Calculated properties

rutile GeO2 [P42/mnm], substitutional Na impurity at the Ge site (NaGe)
functional: DD-RSH-CAM
classical electron capture barrier ΔEb (initial charge -2): 0.14 eV